First-principles data

Crystal, Symmetry, System, Theory, Result
SnZn3Hf4O12, Im-3, -, PBEsol, conduction-band effective mass 0.83 m_e
B1 In1 P1 Sb1, R3m, -, PBEsol+D3(BJ), average volume per atom 21.3 Å3/atom
Ge1 Hf2 O8 Zr1, Cm, fixed Hf2TiGeO8 cell, r²SCAN, mean NN distance 1.897 Å; average Zr-site bond length (6 nearest neighbors) 2.089 Å
cubic Rb3Bi, -, -0.75% strain applied along the [111] axis, PBE+D3, total energy per atom referenced to zero strain 0.202 meV atom⁻¹; uniaxial stress σ (positive in tension) -0.164 GPa
WSnS4, Imma, "-3% biaxial strain in the (001) plane, other dimensions held", r²SCAN, average DOS within approximately ±0.4 eV of the Fermi level 0.387 states/eV per atom
I3 Li1 Pb1, Pm-3m, -, LDA, bulk modulus K 20 GPa
GaAl2Sb3, Imm2, -2% uniaxial strain along [010], PBE, conduction-band effective mass 0.14 m_e
Al3 Ga1, C2/m, +3% biaxial (001) strain at constant perpendicular cell length, PET-OMAD-S (machine-learned potential), total energy per atom referenced to zero strain 13.45 meV atom⁻¹; mean biaxial stress (tension positive) 4.035 GPa